Calculated properties

## amorphous SiO2 surface bearing 4.1 OH groups per nm², trichloro(cyclopentadienyl)hafnium adsorbed on a full inhibitor layer of (dimethylamino)trimethylsilane (bound by SiMe3(NMe2) + H* → SiC3H9* + C2H7N; 2.8 per nm²), less one molecule per cell,, 1.45 nm² cell
transition-state theory on r2SCAN+rVV10 results
remark: not checked against measurements; one patch of a glass that a learned potential made; the slab has a lower form; with estimated vibrations
activation energy of non-dissociative desorption at 250 °C (Arrhenius): 0.63 eV
log10(ν_des / s⁻¹) for desorption of the intact molecule at 250 °C: 17.8
150 °C rate constant for desorption as the intact molecule, as log10(k/s⁻¹): 10.2
250 °C rate constant for desorption as the intact molecule, as log10(k/s⁻¹): 11.7
350 °C rate constant for desorption as the intact molecule, as log10(k/s⁻¹): 12.6

## amorphous Al2O3 surface bearing 7.2 OH groups per nm², bis(cyclopentadienyl)dihydridomolybdenum adsorbed on a full inhibitor layer of (dimethylamino)trimethylsilane (bound by SiMe3(NMe2) + H* → SiC3H9* + C2H7N; 2.7 per nm²), less one molecule per cell,, 1.11 nm² cell
transition-state theory on optB88-vdW//r2SCAN+rVV10 results
remark: not checked against measurements; one patch of a glass that a learned potential made; the slab has a lower form; with estimated vibrations
activation energy of non-dissociative desorption at 250 °C (Arrhenius): 0.97 eV
150 °C rate constant for desorption as the intact molecule, as log10(k/s⁻¹): 5.5
250 °C rate constant for desorption as the intact molecule, as log10(k/s⁻¹): 7.7
350 °C rate constant for desorption as the intact molecule, as log10(k/s⁻¹): 9.2

## clean (110) surface of tungsten, trimethylaluminium adsorbed on a full inhibitor layer of bis(dimethylamino)dimethylsilane (bound by SiMe2(NMe2)2 → SiC4H12N* + C2H6N*; 1.3 per nm²), less one molecule per cell,, 1.48 nm² cell
transition-state theory on optB88-vdW//r2SCAN+rVV10 results
remark: not checked against measurements; with estimated vibrations
activation energy of non-dissociative desorption at 250 °C (Arrhenius): 1.89 eV
150 °C rate constant for desorption as the intact molecule, as log10(k/s⁻¹): -3.2
250 °C rate constant for desorption as the intact molecule, as log10(k/s⁻¹): 1.1
350 °C rate constant for desorption as the intact molecule, as log10(k/s⁻¹): 4.0

## amorphous HfO2 surface bearing 6.7 OH groups per nm², tetrakis(tert-butoxo)hafnium adsorbed on a full inhibitor layer of butanethiol (bound by BuSH + OH* → C4H9S* + H2O; 3.3 per nm²), 1.19 nm² cell
transition-state theory on ωB97M-V//r2SCAN+rVV10 results
remark: not checked against measurements; crowded by its periodic images; one patch of a glass that a learned potential made; with estimated vibrations
activation energy of non-dissociative desorption at 250 °C (Arrhenius): 1.15 eV
150 °C rate constant for desorption as the intact molecule, as log10(k/s⁻¹): 7.1
250 °C rate constant for desorption as the intact molecule, as log10(k/s⁻¹): 9.8
350 °C rate constant for desorption as the intact molecule, as log10(k/s⁻¹): 11.5

## clean (110) surface of molybdenum, bis(acetylacetonato)dioxomolybdenum adsorbed on a full inhibitor layer of acetic acid (bound by AcOH → C2H3O* + O* + ½ H2; 3.9 per nm²), less one molecule per cell,, 1.54 nm² cell
transition-state theory on r2SCAN+rVV10 results
remark: not checked against measurements; with estimated vibrations
activation energy of non-dissociative desorption at 250 °C (Arrhenius): 3.86 eV
log10(ν_des / s⁻¹) for desorption of the intact molecule at 250 °C: 22.2
150 °C rate constant for desorption as the intact molecule, as log10(k/s⁻¹): -23.9
250 °C rate constant for desorption as the intact molecule, as log10(k/s⁻¹): -15.0
350 °C rate constant for desorption as the intact molecule, as log10(k/s⁻¹): -9.1

## β-Si3N4(0001) surface terminated with 6.0 OH nm⁻² and 6.0 NH nm⁻², bis(ethylcyclopentadienyl)ruthenium adsorbed on a full inhibitor layer of bis(dimethylamino)dimethylsilane (bound by SiMe2(NMe2)2 + H* → SiC4H12N* + C2H7N; 2.0 per nm²), less one molecule per cell,, 1.50 nm² cell
transition-state theory on HSE06-D3(BJ)//r2SCAN+rVV10 results
remark: not checked against measurements; the slab has a lower form; with estimated vibrations
activation energy of non-dissociative desorption at 250 °C (Arrhenius): 1.10 eV
150 °C rate constant for desorption as the intact molecule, as log10(k/s⁻¹): 5.1
250 °C rate constant for desorption as the intact molecule, as log10(k/s⁻¹): 7.6
350 °C rate constant for desorption as the intact molecule, as log10(k/s⁻¹): 9.3

## bare Ru(0001), H2O adsorbed on a full inhibitor layer of (dimethylamino)trimethylsilane (bound by SiMe3(NMe2) → SiC5H14N* + ½ H2; 1.9 per nm²), 1.57 nm² cell
transition-state theory on optB88-vdW//r2SCAN+rVV10 results
remark: r2SCAN+rVV10 missed its lab check on layers' densities and losses
activation energy of non-dissociative desorption at 250 °C (Arrhenius): 0.32 eV
150 °C rate constant for desorption as the intact molecule, as log10(k/s⁻¹): 12.0
250 °C rate constant for desorption as the intact molecule, as log10(k/s⁻¹): 12.8

## clean (100) surface of TiN, MoO2Cl2 adsorbed on a full inhibitor layer of aniline (bound by aniline → C6H6N* + ½ H2; 4.5 per nm²), less one molecule per cell,, 1.78 nm² cell
transition-state theory on optB88-vdW//r2SCAN+rVV10 results
remark: not checked against measurements; with estimated vibrations
activation energy of non-dissociative desorption at 400 °C (Arrhenius): 3.65 eV
250 °C rate constant for desorption as the intact molecule, as log10(k/s⁻¹): -16.1
400 °C rate constant for desorption as the intact molecule, as log10(k/s⁻¹): -8.3
550 °C rate constant for desorption as the intact molecule, as log10(k/s⁻¹): -3.3